Calculated properties

Compound; Symmetry; Case; Method; Remark; Result; measured
tetragonal Ag4TiTe4; No. 121; (110)-plane biaxial strain: -1.5%; HISS+SOC; -; computed band gap 1.57 eV; -
Li2TlAsI6; R-3; -; r²SCAN; -; volume 38.0 Å³ per atom; -
tetragonal HfAg5; No. 123; (001)-plane biaxial strain: -1%; r²SCAN; without LO-TO splitting; highest zone-center phonon frequency 163 cm⁻¹; -
rhombohedral GaAl3BP5; No. 160; (0001)-plane biaxial strain: -2%; r²SCAN; -; "energy relative to the unstrained cell 9.975 meV/atom; mean in-plane stress, positive in tension -4.380 GPa"; -
orthorhombic Mg3ZnO4; No. 44; external pressure of 12 GPa; DSH; -; computed band gap 6.35 eV; -
trigonal TaPt2S3Se3; No. 156; -1.6% strain applied along the [1-100] axis; r2SCAN+rVV10; -; density of states within about 0.2 eV of the Fermi level 0.234 states/eV per atom; -
tetragonal Co2PtPdSi2; No. 99; +0.75% strain applied along the [110] axis; r²SCAN; -; volume 12.6 Å³ per atom; -
tetragonal LaAl; No. 139; -; r²SCAN; -; "density 5.077 g/cm³; mean distance to the nearest neighbour 2.994 Å; lattice constant a 7.125 Å; lattice constant c 8.552 Å; mean distance from the La site to its first shell of neighbours 3.442 Å"; LaAl (Cmcm): density 5.145 g/cm³ (X-ray density)
orthorhombic Al3NbO7; No. 63; -; r²SCAN; doubtful; mean electron effective mass 1.46 electron masses; -
monoclinic K2ScSbTe3S; No. 6; -1.2% strain applied along the [001] axis; PBEsol; -; volume 30.7 Å³ per atom; -
rhombohedral DyY2Si6; No. 166; -; PET-OMat-S (machine-learned potential); -; "shear modulus (Hill average) 14.00 GPa; Young's modulus (Hill average) 39.69 GPa; elastic constant C11 98.15 GPa; elastic constant C12 94.66 GPa; elastic constant C13 57.16 GPa; elastic constant C33 114.1 GPa"; -
cubic ZrFe4Au; No. 216; (001)-plane biaxial strain: -1.5%; HISS; -; computed band gap 0.00 eV; -